Formula  Space group  System  Functional  Remark  Result
4H-SiC  P6_3mc  native C interstitial adjacent to a S atom occupying a C lattice site, on the hexagonal site of C, net spin 1 μB at charge +1 and 0 μB at charge 0, in a metastable form at charge +1  DFT-r2SCAN  it has rearranged away from the named sites  generalised configuration coordinate offset ΔQ between the +1 and 0 charge states 1.11 amu^½ Å; largest single-atom relaxation between charge states +1 and 0 0.11 Å
AlRh  Pm-3m  Ga atom occupying an Al lattice site, rich limits set by the pure elements or spontaneous vacancies, ignoring other compounds  RPBE on r²SCAN geometries  not checked against measurements  Ga impurity formation energy in the Rh-rich limit, referenced to bulk Ga -1.04 eV; Ga impurity formation energy in the Al-rich limit, referenced to bulk Ga 0.54 eV
Ni  Fm-3m  densely packed step exposing a triangular microfacet (step B) on the (111) facet, unreconstructed, one layer high, from the vicinal (553) surface with terraces 9.2 Å wide  LDA on rescaled PBEsol geometries  such dipoles came out smaller than the few measured ones  electric dipole moment of one repeat length of step (positive for work function change ΔΦ < 0) 0.160 D
monoclinic HfO2  P2_1/c  interstitial H atom adjacent to a La atom occupying a Hf lattice site, charge -2, C1 symmetry, local vibrational mode: the highest of 3  PBEsol at r²SCAN's lattice  -  harmonic wavenumber for a supercell of 96 lattice sites with single-k-point sampling 1289 cm^-1
ordered Mg0.25Zn0.75Se  P-43m  interstitial Cu atom, an ordered alloy  DD-RSH-CAM  -  d_min(Cu–Se), q = +1 2.50 Å
amorphous In-Ga-Zn-O (In:Ga:Zn = 1:2:1)  -  Ga atom (bonded to 4 O; 3.01 Å from the defect) at an O vacancy holding one H (charge +1; as H on metal; the missing O was bonded to 2 Ga and 1 Zn; nearest metals Ga at 1.6 Å, Zn at 2.6 Å, Ga at 2.7 Å, Ga at 2.9 Å and Ga at 3.1 Å)  LAK on r²SCAN geometries  such values missed their lab check; a learned potential made the glass  nuclear quadrupole coupling constant C_Q of ⁷¹Ga 11.2 MHz
bare alpha-Al2O3 (0001)  -  surface Al atom (bonded to 3 O, and to N of the adsorbate; 0.3 Å above the adsorbate-free surface's top heavy atom) beside intact adsorbed SiH2(NMe2)2, coverage 0.73 per nm²  r²SCAN ΔSCF on r²SCAN+rVV10 geometries  its lab check passed, but had no case like this; partly dissociated, with a bond stretched by over 18%; its calibration, in a metal, may not carry over; a bond of the surface opens  EB(Al 2p3/2) (adsorbate-free surface E_vac = 0, calibrated to one experimental line) 77.83 eV
V_N–Cl complex near the SiO2/polar GaN interface  -  1.3 Å into the GaN from interface 1, the Ga face, (0001), of GaN against SiO2  DFT-r2SCAN  one site in one model; the same calculation in HSE06 missed its lab check  E(+2/+1) − EV, with EV of GaN 1.62 eV; E(+1/0) − EV, with EV of GaN 1.97 eV